First-principles data

According to r2SCAN+rVV10, YF₃(010) on top of La₂Hf₂O₇(110) has an ideal work of separation of 0.730 J/m², a shortest nearest-neighbour distance across the interface of 2.18 Å and an interfacial dipole energy of 0.842 eV.
According to r2SCAN+rVV10, Ru(0001) on top of TaB₂(0001) has an ideal work of separation of 6.07 J/m², a shortest nearest-neighbour distance across the interface of 2.51 Å and a contact potential difference (CPD) of 0.271 eV.
At the r2SCAN+rVV10 level, KBr(100) on top of WSe₂(0001) shows an ideal work of separation of 0.219 J/m², a shortest nearest-neighbour distance across the interface of 3.55 Å and an interfacial dipole energy of -0.226 eV.
At the r2SCAN+rVV10 level, LaBi(100) on top of K₂O(110) (remark: this method failed a lab check: work of separation) shows an ideal work of separation of 0.941 J/m².
According to r2SCAN+rVV10, hexagonal La(0001) on top of Mo₅Si₃(110) has an ideal work of separation of 3.07 J/m², a shortest nearest-neighbour distance across the interface of 2.83 Å and a contact potential difference (CPD) of -1.17 eV.
At the r2SCAN+rVV10 level, F-43m AlAs(110) on Pmc21 ScAlN2(010) [wurtzite (10-10)], fit 2 shows an ideal work of separation of 1.48 J/m², a shortest nearest-neighbour distance across the interface of 1.87 Å and an interfacial dipole energy of 2.76 eV.
According to r2SCAN+rVV10, P63/mmc BN(0001) on P-6m2 GaSe(0001), fit 2 has an ideal work of separation of 0.290 J/m², a shortest nearest-neighbour distance across the interface of 3.44 Å and an interfacial dipole energy of -0.217 eV.
According to r2SCAN+rVV10, P4/nmm BiOI(001) on Cmcm BaZnOS(010) has an ideal work of separation of 0.283 J/m², a shortest nearest-neighbour distance across the interface of 3.46 Å and an interfacial dipole energy of -0.437 eV.
At the r2SCAN+rVV10 level, MgO(100) on top of cubic C(111) shows an ideal work of separation of 0.843 J/m², a shortest nearest-neighbour distance across the interface of 1.48 Å and an interfacial dipole energy of -2.08 eV.
According to r2SCAN+rVV10, Fm-3m KCl(100) on I4/mmm Ca4As2O(001), fit 2 has an ideal work of separation of 0.535 J/m², a shortest nearest-neighbour distance across the interface of 2.78 Å and an interfacial dipole energy of -1.19 eV.
At the r2SCAN+rVV10 level, TiRe(110) on top of SrO(100) (remark: this method failed a lab check: work of separation) shows an ideal work of separation of 1.01 J/m².
At the r2SCAN+rVV10 level, Fm-3m KBr(100) on P4/nmm LaOBr(001) shows an ideal work of separation of 0.161 J/m², a shortest nearest-neighbour distance across the interface of 3.45 Å and an interfacial dipole energy of 0.0558 eV.
According to r2SCAN+rVV10, R-3c Al2O3(0001) on R3m Sb2TeSe2(0001) has an ideal work of separation of 0.419 J/m² and a shortest nearest-neighbour distance across the interface of 2.97 Å.
At the r2SCAN+rVV10 level, Re(0001) on SrHfO3(001) (orthorhombic perovskite structure) (remark: this method failed a lab check: a work of adhesion's change between two substrates) shows an ideal work of separation of 1.67 J/m², an effective work of adhesion min(W_sep, 2γ_metal) of 1.67 J/m² and a contact angle of 119 deg.
At the r2SCAN+rVV10 level, the interface between Ni(001) and LaAlO₃(101̄0) (remark: this method failed a lab check: a work of adhesion's change between two substrates) shows an ideal work of separation of 1.46 J/m², an effective work of adhesion min(W_sep, 2γ_metal) of 1.46 J/m² and a contact angle of 120 deg.
At the r2SCAN+rVV10 level, KF(100) on top of SrTiO₃(100) shows an ideal work of separation of 1.80 J/m², a shortest nearest-neighbour distance across the interface of 2.07 Å and an interfacial dipole energy of -2.26 eV.
According to r2SCAN+rVV10, bcc W(110) on top of LiPd(101̄1) has an ideal work of separation of 3.41 J/m², a shortest nearest-neighbour distance across the interface of 2.58 Å and a contact potential difference (CPD) of 1.20 eV.
At the r2SCAN+rVV10 level, MoP(101̄0) on top of KCl(100) (remark: this method failed a lab check: work of separation) shows an ideal work of separation of 0.327 J/m².
According to r2SCAN+rVV10, Fm-3m CaTe(100) on I4/mcm SrS2(112), fit 3 has an ideal work of separation of 0.619 J/m², a shortest nearest-neighbour distance across the interface of 2.79 Å and an interfacial dipole energy of 0.672 eV.
According to r2SCAN+rVV10, BaF₂(110) on top of Ca₂Ta₂O₇(110) has an ideal work of separation of 0.573 J/m², a shortest nearest-neighbour distance across the interface of 2.02 Å and an interfacial dipole energy of -1.09 eV.
At the r2SCAN+rVV10 level, cubic ZnS(110) on top of Y₂SiO₅(201̄) shows an ideal work of separation of 0.658 J/m², a shortest nearest-neighbour distance across the interface of 1.94 Å and an interfacial dipole energy of 1.09 eV.
According to r2SCAN+rVV10, KZnF₃(100) on top of Ba₂SnO₄(001) has an ideal work of separation of 2.24 J/m², a shortest nearest-neighbour distance across the interface of 1.93 Å and an interfacial dipole energy of 1.59 eV.
At the r2SCAN+rVV10 level, the interface between Ce(001) and BaO-terminated BaZrO₃(001) (remark: this method failed a lab check: a work of adhesion's change between two substrates) shows an ideal work of separation of 0.960 J/m², an effective work of adhesion min(W_sep, 2γ_metal) of 0.962 J/m² and a contact angle of 110 deg.
At the r2SCAN+rVV10 level, Fm-3m CaF2(111) on P-3m1 Pr2O3(01-11), fit 2 shows an ideal work of separation of 1.07 J/m², a shortest nearest-neighbour distance across the interface of 2.26 Å and an interfacial dipole energy of -0.328 eV.
At the r2SCAN+rVV10 level, hexagonal Co(0001) on top of PdCoO₂(0001) shows an ideal work of separation of 4.93 J/m², a shortest nearest-neighbour distance across the interface of 2.36 Å and a contact potential difference (CPD) of 0.647 eV.
At the r2SCAN+rVV10 level, ZnO(101̄0) on top of Hf₂N₂S(0001) shows an ideal work of separation of 1.80 J/m², a shortest nearest-neighbour distance across the interface of 2.03 Å and an interfacial dipole energy of -0.481 eV.
At the r2SCAN+rVV10 level, P4mm BaTiO3(100) on I4mm Pb2ZrTiO6(110) [perovskite (100)] shows an ideal work of separation of 2.59 J/m², a shortest nearest-neighbour distance across the interface of 1.98 Å and an interfacial dipole energy of -2.46 eV.
At the r2SCAN+rVV10 level, LiF(100) on top of TaBO₄(110) shows an ideal work of separation of 0.548 J/m², a shortest nearest-neighbour distance across the interface of 1.92 Å and an interfacial dipole energy of -1.98 eV.
According to r2SCAN+rVV10, PrMg(111) on top of Cu(111), lattice match 3 has an ideal work of separation of 2.29 J/m², a shortest nearest-neighbour distance across the interface of 2.35 Å and a contact potential difference (CPD) of -1.41 eV.
According to r2SCAN+rVV10, Pa-3 CuS2(100) on P4/nmm Ba2OTe(001) (remark: this method failed a lab check: work of separation) has an ideal work of separation of 0.410 J/m².
At the r2SCAN+rVV10 level, Fm-3m MgO(100) on Fm-3m BaS(100) shows an ideal work of separation of 0.467 J/m², a shortest nearest-neighbour distance across the interface of 2.81 Å and an interfacial dipole energy of 0.192 eV.
At the r2SCAN+rVV10 level, NaF(100) on top of ZnO(101̄0) shows an ideal work of separation of 0.604 J/m², a shortest nearest-neighbour distance across the interface of 2.12 Å and an interfacial dipole energy of -1.82 eV.